bare monoclinic HfO2(-111), O atom (bonded to C, and to Hf of the surface; O-C 1.27 Å, O-surface Hf 2.20 Å) of intact adsorbed dicobalt hexacarbonyl tert-butylacetylene, coverage 0.76 per nm² by PBEsol ΔSCF on r2SCAN+rVV10 geometries (remark: its lab check passed, but had no case like this; at best metastable, as a reacted form is lower) → EB(O 1s) (adsorbate-free surface E_vac = 0, calibrated to one experimental line) 536.55 eV, O 1s binding energy shift relative to the substrate peak 0.90 eV
MgO, complex formed by a titanium atom occupying a magnesium lattice site and a scandium atom occupying a magnesium lattice site, defect charge 0, electron spin 3/2, point symmetry close to C_2v by r2SCAN on HSE06 geometries → total magnesium spin population 0.12 electrons, total oxygen spin population 0.46 electrons, total scandium spin population 0.49 electrons, total titanium spin population 1.93 electrons